{"compound": "Mg1 Ni2 Ti1", "space_group": "Fm-3m, cubic", "method": "DFT-PBEsol", "bulk modulus [GPa]": 141}
{"compound": "Cl2 Fe2 O1 S2 Sr2", "space_group": "I4/mmm, tetragonal", "method": "PBEsol+SOC", "net moment [μB per atom]": 0.9}
{"compound": "AuCu2SiS4", "space_group": "I-42m", "method": "DFT-PBEsol", "elastic constant C33 [GPa]": 110.6, "elastic constant C44 [GPa]": 35.95, "Poisson's ratio (Hill average)": 0.365, "longitudinal speed of sound in a polycrystal [km/s]": 4.853, "transverse speed of sound in a polycrystal [km/s]": 2.234, "elastic Debye temperature [K]": 285.5}
{"compound": "ScZrCuZn", "space_group": "P4mm", "method": "TM", "remark": "doubtful: it includes the strain energy of another functional's geometry", "energy of formation [eV per atom]": -0.2}
{"compound": "hcp Co", "space_group": "P63/mmc", "system": "-1% uniaxial strain along [1-100]", "method": "DFT (r2SCAN)", "remark": "doubtful", "mean Fermi velocity [10⁵ m/s]": 3.635}
{"compound": "In5 Mg3 Pt4", "space_group": "P-43m, cubic", "method": "DFT (r2SCAN)", "lattice constant a [Å]": 6.344, "density [g/cm³]": 9.284, "mean distance to the nearest neighbour [Å]": 2.747}
{"compound": "Mo1 Pd1 Ti1", "space_group": "P4/nmm, tetragonal", "method": "vdW-DF3-opt2", "density of states within about 0.2 eV of the Fermi level [states/eV per atom]": 0.656}
{"compound": "InPd5As", "space_group": "P4/mmm", "method": "r2SCAN-L", "volume [Å³ per atom]": 17}